First-principles data

1. WBaON₂ (space group No. 156): DFT (r2SCAN) calculated density 8.91 g/cm³, atomisation energy per atom 5.99 eV per atom
2. NiIr2 (space group P4/mmm): DFT (r2SCAN) magnetic moment 0.25 μB/atom
3. Cs₂TeBr₂F₄ (space group No. 139): DFT (r2SCAN) magnetic moment 0.00 μB/atom
4. lutetium cobaltite perovskite: PBEsol, harmonic lowest non-acoustic phonon frequency at Γ using the PBEsol functional (negative values denote imaginary modes) 82 cm-1, highest Γ-point phonon frequency without LO-TO splitting (PBEsol) 610 cm-1, min ω_ph(q) over cell-doubling q (PBEsol, < 0 if imaginary) 63 cm-1, PBEsol frequency of the most unstable phonon mode (negative, or 0 if no mode is unstable) 0 cm-1, highest phonon frequency calculated with PBEsol 617 cm-1, centroid of the PBEsol phonon density of states 362 cm-1
5. Mn2CoSb2 (space group Ibam): DFT (r2SCAN) E_f -0.14 eV per atom
6. AlSiCN (space group No. 156): HSEsol calculated band-gap energy 4.33 eV
7. Eu(OH)₂·H₂O (space group No. 26): r²SCAN+U, with Eu²⁺ and U = 5 eV r2SCAN+U energy of the lowest unoccupied 4f state 13.6 eV, highest filled 4f level in r2SCAN+U 3.0 eV
8. rock-salt potassium hydride: hybrid DFT (HSE06) calculated band-gap energy 4.50 eV
9. Ta3SiN (space group Cmcm): DFT (r2SCAN) E_f -0.84 eV per atom
10. Fe₂HgSe₄ (space group No. 7): r²SCAN+rVV10 calculated density 6.03 g/cm³, atomisation energy per atom 3.35 eV per atom
11. Na₂TeBr₆ (space group No. 162): r²SCAN+rVV10 magnetic moment 0.00 μB/atom
12. KCuCoSe2 (space group Cccm): DFT (r2SCAN) magnetic moment 0.00 μB/atom